| crystal | symmetry | method | result |
|---|---|---|---|
| skutterudite Sn3Ir2S3 | R-3, #148 | r2SCAN meta-GGA | lattice thermal conductivity along the most conductive direction at 300 K (BTE, r2SCAN) 11.19 W/mK |
| LaCo2B2 | I4/mmm, #139 | r2SCAN meta-GGA | rigidity modulus 88 GPa; E 219 GPa |
| ScP5O14(001) slab | Pnma, #62 | r2SCAN meta-GGA | surface energy σ 0.33 J/m2 |
| CaCdSi2P4 | C2, #5 | r2SCAN meta-GGA | formation energy per atom -0.48 eV atom⁻¹ |